Task: estimate the RPBE+D3 result for Ga3SbN4 (space group Cm) (remark: doubtful: it includes the strain energy of another functional's geometry).
Answer: heat of formation 0.09 eV atom⁻¹

Q: What does MACE-MPA-0 (machine-learned potential) give for HfTi$_2$N$_3$ (space group P$\bar{3}$m1) ((11$\bar{2}$0) biaxial strain, ε = +0.8%)?
A: The energy relative to the unstrained structure is 1.984 meV/atom and the mean in-plane stress σ$_∥$ (positive = tensile) is 3.804 GPa.